amorphous HfO2 with 6.7 OH per nm², reaction C4H10O3P* + H2 → BuPO3H2 + H* at a full inhibitor layer of butylphosphonic acid (bound by BuPO3H2 + OH* → PC4H10O3* + H2O; 3.3 per nm²), 1.19 nm² cell
functional: HSE06-D3(BJ)//r²SCAN+rVV10
remark: r2SCAN+rVV10 missed its lab check on layers' densities and losses; one patch of a glass that a learned potential made
energy barrier with respect to the adsorbed state: 1.80 eV
transition-state energy relative to the separated reactants: 1.77 eV
overall reaction energy, separated reactants to separated products: 3.72 eV

Cl-covered Si(001)-2×1 with rebonded SB steps, reaction PH3(g) + Cl* → PH2* + HCl(g) (exchange with a surface group; the two bonds swap partners) at a surface Si atom that is rebonded to a step, 4.73 nm² cell
functional: rev-vdW-DF2//r²SCAN+rVV10
remark: not checked against measurements; a higher saddle may lie on the way; the saddle covers only a later part of the step
activation energy with respect to the adsorbed reactant: 0.94 eV
transition-state energy relative to the separated reactants: 0.65 eV
reverse activation energy from the adsorbed products: 0.09 eV

amorphous MgSiO3, reaction Si-O + NH3 → Si-NH2 + H-O of one molecule with one Si-O bond, at one 1.61 Å bond picked as typical, with the attacked Si bonded to 4 O, and the leaving O to 1 Si and 3 Mg at angles of 82°, 99° and 113° to the bond
functional: r²SCAN on r²SCAN+rVV10 geometries
remark: barely checked against measurements; a learned potential made the glass; other bonds change too; probably about 0.2 eV too low, to judge by coupled cluster on molecules; the search is unsure in glasses with a metal; includes the molecule's move from another atom, where it may react more easily; the attacked bond doesn't fully break
activation energy E_a from the lowest-energy pre-reaction state at the bond: 1.62 eV

strained Ge(001)-2x1:H (−1.5% in-plane, negative for compression), reaction H* + H* → H2(g) (recombinative desorption) with one atom from each of two neighbouring top atoms that aren't dimerised (GeH-H and GeH-H), 2.48 nm² cell
functional: rev-vdW-DF2//r²SCAN+rVV10
remark: r2SCAN+rVV10 missed its lab check on barriers; a lower path may exist
forward reaction barrier, E_a,fwd: 1.87 eV
reverse reaction barrier measured from an intermediate: 2.04 eV

TiN(111) terminated by a full O overlayer where the next N plane would sit, with one H per three O, reaction OH* + AcOH → OAc* + H2O (AcOH = acetic acid), 0.93 nm² cell
functional: rev-vdW-DF2//r²SCAN+rVV10
remark: r2SCAN+rVV10 missed its lab check on barriers; a lower path may exist; the saddle may be that of another motion
energy barrier with respect to the adsorbed state: 2.56 eV
transition-state energy relative to the separated reactants: 1.68 eV

pristine anatase TiO2(101), etch step *TiCl3 + HCl(g) → *TiCl3-Cl + H (on 1 O) (HCl splitting its H-Cl bond; once the site has reacted with 3 HCl), 1.16 nm² cell
functional: HSE06-D3(BJ)//r²SCAN+rVV10
remark: not checked against measurements; a higher saddle may lie on the way; a lower path may exist; the saddle covers only a later part of the step; the saddle may be that of another motion
reaction barrier with respect to the adsorbed reactant: 0.44 eV
transition-state energy relative to the separated reactants: -0.33 eV

α-cristobalite SiO2(101) with 4.9 ≡Si-OH per nm² (one OH per surface Si bearing it), etch step (*O)3SiF + H2O(g) → (*O)2SiF(OH) + *OH (H2O breaking the Si-O back bond), 1.63 nm² cell
functional: ωB97M-V//r²SCAN+rVV10 with a CCSD(T) cluster correction
remark: r2SCAN+rVV10 missed its lab check on barriers; a higher saddle may lie on the way
reaction barrier with respect to the adsorbed reactant: 1.89 eV
transition-state energy relative to the separated reactants: 1.26 eV
reverse activation energy: 0.73 eV

bare (110) face of tungsten, reaction Hacac → C5H7O2* + H* (by C-H scission; Hacac = acetylacetone (enol)), 1.13 nm² cell
functional: rev-vdW-DF2//r²SCAN+rVV10
remark: r2SCAN+rVV10 missed its lab check on barriers
energy barrier with respect to the adsorbed state: 0.18 eV
transition-state energy relative to the separated reactants: -2.43 eV

amorphous InGaZnO4 with 6.9 OH per nm², reaction O-H* + Ru(tmm)(CO)3 → O-Ru(CO)3(tmm·H)* (Ru(tmm)(CO)3 = tricarbonyl(trimethylenemethane)ruthenium), 1.16 nm² cell
functional: rev-vdW-DF2//r²SCAN+rVV10
remark: r2SCAN+rVV10 missed its lab check on barriers; a lower path may exist; one patch of a glass that a learned potential made; the saddle may be that of another motion; the slab has a lower form
energy barrier with respect to the adsorbed state: 1.10 eV
transition-state energy relative to the separated reactants: 0.39 eV

bare Si0.5Ge0.5(001)-2×1 surface, reaction SiH4(g) → SiH3* + H* (dissociative adsorption) at the two atoms of one dimer (bare Si and bare Si), 2.46 nm² cell
functional: r²SCAN+rVV10
remark: this method missed its lab check on barriers; one random arrangement of the alloy
activation energy with respect to the adsorbed reactant: 0.40 eV
transition-state energy relative to the separated reactants: -0.12 eV
reverse activation energy: 2.09 eV
E_a,overall (largest energy increase from any state to a later one): 0.40 eV

bare (0001) face of ruthenium, reaction butanal → C4H7O* + H* (by C-H scission), 1.01 nm² cell
functional: rev-vdW-DF2//r²SCAN+rVV10
remark: r2SCAN+rVV10 missed its lab check on barriers
energy barrier with respect to the adsorbed state: 0.15 eV
transition-state energy relative to the separated reactants: -1.21 eV

hydroxylated (-111) surface of monoclinic ZrO2, bearing 4.5 bridging OH groups per square nanometre, reaction O-Zr(NEtMe)3* + H2O → O-Zr(NEtMe)2(OH)* + HNEtMe (co-reactant's ligand exchange; following O-H* + Zr(NEtMe)4 → O-Zr(NEtMe)3* + HNEtMe; the grafted Zr is bonded to two O of the surface), 1.33 nm² cell
functional: rev-vdW-DF2//r²SCAN+rVV10
remark: r2SCAN+rVV10 missed its lab check on barriers; the barrier may be largely the molecule's release from another site
activation energy with respect to the adsorbed reactant: 0.93 eV
transition-state energy relative to the separated reactants: -0.12 eV
reverse activation energy from the adsorbed products: 0.67 eV

bare (110) face of molybdenum, reaction MoO2Cl2 → MoO2Cl* + Cl* at a full inhibitor layer of HCOOH (bound by HCOOH → CHO2* + ½ H2; 7.2 per nm²), 1.54 nm² cell
functional: r²SCAN+rVV10
remark: not checked against measurements; the adsorbed precursor is ionized, so this holds only at about one per cell; the top may be a constrained point on the way into the layer
energy barrier with respect to the adsorbed state: 1.55 eV

a-Si:H with 10 at.% H (H12Si108 model), reaction Si-H + HF → Si-F + H2 of one molecule with one Si-H bond, at the bond with the lowest transition state found
functional: PBE0-D3(BJ) on r²SCAN+rVV10 geometries
remark: barely checked against measurements; a learned potential made the glass; probably about 0.2 eV too low, to judge by coupled cluster on molecules
activation energy E_a from the lowest-energy pre-reaction state at the bond: 1.39 eV

a-Al2O3 with 7.2 F/nm², reaction F* + MoOCl4 → MoOFCl4* (bound by one of its O in the place of that F), 1.11 nm² cell
functional: rev-vdW-DF2//r²SCAN+rVV10
remark: r2SCAN+rVV10 missed its lab check on barriers; includes a rearrangement of the surface; one patch of a glass that a learned potential made; the slab has a lower form
energy barrier with respect to the adsorbed state: 1.07 eV

a-Si3N4 (4.3 NH2/nm², 4.3 NH/nm²) after the reaction N-H* + MoO2Br2 → N-MoO2Br* + HBr, reaction MoO2Br* + H2 → MoHO2* + HBr, 1.16 nm² cell
functional: ωB97M-V//r²SCAN+rVV10
remark: not checked against measurements; its edge-sharing tetrahedra may be unusually reactive; one patch of a glass that a learned potential made; the precursor's own reaction is doubtful; the slab has a lower form
energy barrier with respect to the adsorbed state: 1.14 eV
transition-state energy relative to the separated reactants: 1.02 eV
overall reaction energy, separated reactants to separated products: 1.26 eV

bare rutile SnO2(110), etch step CHF3(g) → CF2 (near the surface, with no covalent bond to it) + F (on 1 Sn) + H (on 1 O) (CHF3 breaking its C-F bond), 1.29 nm² cell
functional: HSE06-D3(BJ)//r²SCAN+rVV10
remark: not checked against measurements; sensitive to the slab's thickness
reaction barrier measured from the adsorbed initial state: 0.76 eV
transition-state energy relative to the separated reactants: 0.15 eV
overall activation barrier ΔE‡ (largest uphill difference between any state and a subsequent one): 0.76 eV

amorphous WO3, OH coverage 4.1 nm⁻² (native WOx model), reaction RuCp2 → C10H9Ru* + H* (by C-H scission; RuCp2 = bis(cyclopentadienyl)ruthenium), 1.46 nm² cell
functional: r²SCAN+rVV10
remark: this method missed its lab check on barriers; one patch of a glass that a learned potential made
energy barrier with respect to the adsorbed state: 1.65 eV
transition-state energy relative to the separated reactants: 0.65 eV

Si-rich hydrogenated amorphous silicon nitride (a-SiN:H, 13 at.% H, Si52N56H16 supercell), reaction Si-Si + HF → Si-F + H-Si of one molecule with one Si-Si bond, at the bond with the lowest transition state found
functional: r²SCAN+rVV10
remark: barely checked against measurements; the glass is a bond-switching model; probably about 0.2 eV too low, to judge by coupled cluster on molecules
activation energy E_a from the lowest-energy pre-reaction state at the bond: 0.95 eV

otherwise H-covered Si(001)-2×1, with one C atom just under the site, reaction Cl* + H* → HCl(g) (recombinative desorption) at neighbouring atoms of two dimers in one row (Si-Cl and Si-H), 2.36 nm² cell
functional: HSE06-D3(BJ)//r²SCAN+rVV10
remark: r2SCAN+rVV10 missed its lab check on barriers; the saddle may be that of another motion
forward reaction barrier, E_a,fwd: 3.08 eV
reverse activation energy from the adsorbed products: 0.07 eV
overall kinetic barrier for reaction and desorption (largest cumulative climb between any state and a later one): 3.29 eV

bare (111) face of copper, reaction Mo(NMe2)4 → Mo(NMe2)3* + NMe2* (Mo(NMe2)4 = tetrakis(dimethylamido)molybdenum), 0.88 nm² cell
functional: RPBE//r²SCAN+rVV10
remark: r2SCAN+rVV10 missed its lab check on barriers; crowded by its periodic images; the saddle may be that of another motion
energy barrier with respect to the adsorbed state: 0.45 eV
transition-state energy relative to the separated reactants: 2.35 eV

Cl-covered Si0.75Ge0.25(001)-2×1, strained to the lattice of Si (−1.0%), reaction SiH4(g) + Cl* → H* + SiH3Cl(g) (exchange with a surface group; the two bonds swap partners) at a surface Si atom, 2.36 nm² cell
functional: ωB97M-V//r²SCAN+rVV10 with a CCSD(T) cluster correction
remark: not checked against measurements; one random arrangement of the alloy
activation energy with respect to the adsorbed reactant: 1.70 eV
transition-state energy relative to the separated reactants: 1.55 eV
reverse activation energy from the adsorbed products: 1.67 eV

Cu2O(100) with 5.6 bridging OH/nm² (model of native copper oxide), reaction O-H* + MoCl5 → O-MoCl4* + HCl at a full inhibitor layer of aniline (bound by aniline + OH* → C6H6N* + H2O; 4.2 per nm²), 1.43 nm² cell
functional: r²SCAN+rVV10
remark: not checked against measurements; the adsorbed precursor is ionized, so this holds only at about one per cell
energy barrier with respect to the adsorbed state: 2.25 eV

phosphosilicate glass with one P to eight Si (modelled as Si32P4O74), reaction P-O + NH3 → P-NH2 + H-O of one molecule with one P-O bond, at the bond with the lowest transition state found
functional: rev-vdW-DF2 on r²SCAN+rVV10 geometries
remark: barely checked against measurements; the glass is a bond-switching model; probably about 0.2 eV too low, to judge by coupled cluster on molecules; a higher saddle may lie on the way
activation energy E_a from the lowest-energy pre-reaction state at the bond: 1.17 eV